Computed values

compound, symmetry, method, ρ_calc [g/cm^3], E_compound − E_competing phases [meV/atom], cohesive energy [eV atom⁻¹], electronic DOS g(EF) [per eV per atom]
LaEuZr₂N₄, "R3̄m, rhombohedral", r2SCAN, 7.70, 3, 6.32, 0.45